With hybrid DFT (HSE06), we obtain for a regular Ge-Ge bond near the nitrided GeO₂/Ge(001) interface (1.1 Å into the Ge from interface 2, at a site bonded to 3 Ge + 1 N) (remark: one site in one model; shallow levels aren't counted) a charge state of lowest formation energy over the whole Ge band gap of 0.00 e.